First-principles data

hybrid DFT (HSE06) predicts that the point defect Sn_Sb (4-fold site) in Sr₂Ir₄InSb₃ (C222) (on 1 of 9 sublattice sites) has a substitutional energy of 0.30 eV.

DFT-PBEsol gives the point defect Ca_Y in LaYPd₆ (P4/mmm) (on 1 of 4 sublattice sites) (remark: doubtful) a substitutional energy of 1.64 eV.

DFT-PBEsol gives the point defect Pb_Rh in RhBO₃ (R3̄c) (on 1 of 8 sublattice sites) a substitutional energy of 0.77 eV.

PBEsol+D3 predicts that the point defect Pb_Ga (next to 3 N) in Ga₃Al₃N₂P₄ (Pm) (on 1 of 6 sublattice sites) (remark: doubtful: it includes the strain energy of another functional's geometry) has a substitutional energy of 1.99 eV.

DFT (LDA) gives the point defect Ag_Pt in Mo₅RuPtAl (Pmm2) (on 1 of 4 sublattice sites) (remark: doubtful: it includes the strain energy of another functional's geometry) a substitutional energy of 1.99 eV.

DFT (r2SCAN) gives the point defect Bi_Ga in wurtzite gallium arsenide (on 1 of 18 sublattice sites) a substitutional energy of 2.40 eV.

MACE-MPA-0 (machine-learned potential) gives the point defect Pb_Al (site 2 of 2) in Ga₄Al₃As₇ (P1) (on 1 of 6 sublattice sites) a substitutional energy of 1.68 eV.

r2SCAN+D3(BJ)-ATM gives the point defect Te_Si (site 4 of 5) in 15R-silicon carbide (R3m) (on 1 of 35 sublattice sites) a substitutional energy of 7.57 eV.

DFT (r2SCAN) predicts that the point defect Bi_As (site 1 of 2) in RuAsSe (P2₁) (on 1 of 12 sublattice sites) has a substitutional energy of 1.48 eV.

DFT (LDA) predicts that the point defect Mo_Mn in dimanganese boride (I4/mcm) (on 1 of 16 sublattice sites) (remark: doubtful: it includes the strain energy of another functional's geometry) has a substitutional energy of 0.94 eV.

r2SCAN+SOC predicts that Se substituting for N (site 1 of 2) in γ-Nb4N3 (I4/mmm) (1 in 15) (remark: doubtful: it includes the strain energy of another functional's geometry) has a substitutional energy of 4.13 eV.

hybrid DFT (HSE06) gives the point defect Pb_Al in G-phase MnAl₁₂ (on 1 of 24 sublattice sites) (remark: doubtful: it includes the strain energy of another functional's geometry) a substitutional energy of 1.58 eV.